Calculated properties

A missing O atom in β-TeO₂ (8c site (0.21, 0.08, 0.67)) was studied in DD-RSH-CAM (remark: further charges may be stable), where its (0/+2) defect level above the top of the valence band equals 2.16 eV and its (0/+2) defect level below the bottom of the conduction band equals 1.89 eV.